DFT results

Rh₂B (space group Pnma), (010)-oriented surface, 7.5 Å film | WC | electronic DOS in a window of about ±0.2 eV centered on the Fermi energy: 1.060 states/eV per atom
CdSbO₂F (space group P2₁/m), free-standing 2D crystal, 2 layers | r2SCAN+D3(BJ) | theoretical band gap Eg: 2.5 eV
RuIr₂Co₂ (space group P3̄m1) | DFT (LDA) (remark: doubtful: it includes the strain energy of another functional's geometry) | enthalpy of formation: 0.1 eV/atom
MoPt₅, film with its surfaces parallel to the (010) planes, about 12 Å thick, with Au for the outermost Pt | DFT-PBEsol | vacuum work function: 5.3 eV
Hf₂Co₂Zn (space group Immm), (100)-oriented surface, 8.0 Å film | DFT-PBEsol | vacuum work function: 4.4 eV
W₃MoS₄Te₄ (space group Cm) | SOGGA | theoretical band gap Eg: 1.0 eV
Cs₂TlTiCl₆ (space group R3̄), neutral vacancy on the cesium sublattice, 30-atom cell | DFT-PBEsol | theoretical maximum bandgap in the neighbourhood of the Fermi energy: 2.163 eV | theoretical gap between the highest occupied and lowest unoccupied levels: 0.000 eV
Ti₂Cr₂GaS₈ (space group Imm2), neutral vacancy on the titanium sublattice, 26-atom cell, from the pure elements | DFT (r2SCAN) | energy of formation: 5.9 eV
SrMg₄AgZn₂ (space group R3̄m), cadmium replacing silver, 1 in 4 | AM05 (remark: doubtful: it includes the strain energy of another functional's geometry) | energy of substitution: 0.2 eV
HfZrTi2N4 (space group R-3m), neutral Zr-on-Ti antisite, 32-atom cell | DFT-PBEsol | electronic DOS in a window of about ±0.4 eV centered on the Fermi energy: 0.363 states/eV per atom
FeCu₈ (space group I4/mmm), (001)-oriented surface, 3.5 Å film | MACE-MPA-0 (machine-learned potential) (remark: not the ground state) | surface energy σ: 1.5 J/m^2
SrRh2B2 (space group Fddd), (010) surface, 4.7 Å film | DFT-PBEsol (remark: doubtful) | electronic DOS in a window of about ±0.2 eV centered on the Fermi energy: 0.522 states/eV per atom
Ba2Pt4InSn (space group P-3m1), neutral Sn-on-Pt antisite (next to 3 Pt and 3 Sn), 32-atom cell | DFT-PBEsol | electronic DOS in a window of about ±0.4 eV centered on the Fermi energy: 0.440 states/eV per atom
NiAuSnSb (space group P3m1), (11-20) surface, 6.2 Å film | DFT (LDA) (remark: doubtful: it includes the strain energy of another functional's geometry) | surface energy σ: 1.2 J/m^2
InGa2Sb3 (space group Cmc21), (110) surface, 13.0 Å film | hybrid DFT (HSE06) | theoretical direct band gap: 1.307 eV
MgHgTe₂ (space group P3m1) | PET-MAD-S 1.6 (machine-learned potential) | bulk modulus B: 37 GPa